Computed values

DFT-PBEsol run on (101) surface of low cristobalite (SiO2) carrying 2.4 Me3SiO and 2.4 OH groups per nm², band of the symmetric C-H stretch of CH3 bonded to Si (12 modes per cell), cell area 1.6 nm² (remark: not checked against measurements; one of several forms of this termination) finished: infrared intensity per cell for polarization perpendicular to the surface = 15 km/mol
DFT-PBEsol run on Si(100)-(2×1), with one OH and one H on each dimer, and every OH on the same side of the row, band of the O-H stretch of OH bonded to Hf and Si (one mode per cell) at the reacting site after the step O-H* + HfCl4 → O-HfCl3* + HCl, 1.2 nm² cell (remark: not checked against measurements; the product may have lower forms; rough, from few k-points) finished: I_IR per cell (in-plane, x + y) = 2.7 km/mol